First-principles data

orthorhombic Lu₂CoBe₂B₆ (#65) | DFT (r2SCAN) (remark: the magnetic order is undecided) | largest atomic moment 0.63 μB | magnetisation 0.06 T | size of the spin polarisation at Fermi level 4 % | lead of parallel spins over the best other order 0.0 meV per magnetic atom
cubic DyGa₃ (#221) | r2SCAN, Reuss's bound at 300 K | Reuss bulk modulus at 300 K by r2SCAN 70.1 GPa
monoclinic AuGeAs (#9) | optB86b-vdW | net moment 0.00 μB/atom
CsYMgTe3 (Cmcm) | DFT (r2SCAN) | strongest infrared line 119 cm⁻¹ | strength of the strongest infrared line 355 km/mol per formula unit | strength per volume of all the infrared lines 4.95 km/mol per Å³ | share of the strongest infrared line in the strength of all 31 % | highest vibration at Γ, without the longitudinal shift 289 cm⁻¹
SrPb3GeSe5 (R3m) | r2SCAN+rVV10 | mean electron mass 0.28 m_e
Mo2CuBe3 (P63/mmc) | isotropic Eliashberg theory in PBEsol | superconducting temperature by isotropic Eliashberg theory 0.0 K
tetragonal LiAl₃ (#123) | phonons alone in r2SCAN, at 300 K | mean free path of electrons at 300 K in r2SCAN 14.9 nm
orthorhombic Ti₄NiH₅ (#44) | DFT (r2SCAN) | volume 8.9 Å³/atom
tetragonal BaPt₃P (#107) | DFT-PBEsol | net moment 0.00 μB/atom
cubic KSbO₃ (#221) | r2SCAN+rVV10 | energy of formation -1.76 eV/atom
chalcopyrite BeGeN₂ | DFT (r2SCAN) | density 4.95 g/cm³ | energy above competing phases -158 meV/atom | cohesive energy 5.07 eV/atom
tetragonal La₂ZnSb₄ (#115) | DFT-PBE | density 6.80 g/cm³ | energy above competing phases -44 meV/atom | cohesive energy 3.71 eV/atom | states at Fermi level 0.39 per eV per atom
Ca4Hg3Zn4F18 (P-1) | DFT (r2SCAN) | density 5.45 g/cm³ | energy above competing phases 52 meV/atom | cohesive energy 4.05 eV/atom
zircon-type ScAsO₄ (#141) | a calculation of effective masses (r2SCAN on HSE06's structure, without spin-orbit coupling) | hole mass in the lightest direction 2.12 mₑ | hole mass in the heaviest direction 6.23 mₑ | holes' distance to the next band at their edge 0.40 eV | electrons' least distance to the next band, among the states near their edge 0.77 eV | holes' least distance to the next band, among the states near their edge 0.07 eV
orthorhombic WOBrF (#71) | r2SCAN+rVV10, for the best-conducting or the mean polarisation | energy of the lowest plasmon for the best-conducting or the mean polarisation 2.79 eV
orthorhombic Mg₃Pd₃GeSb₂ (#44), wavelength: 633, thickness: 10 | DFT-PBEsol | yellowness b* 0.00 | chroma C* 48 | share of sunlight that a flat surface absorbs 33 % | transmittance of daylight through a film 10 nm thick 76 % | width of the hyperbolic range of photon energy 0.00 eV | contrast of the reflectance between polarisations at 633 nm 3 points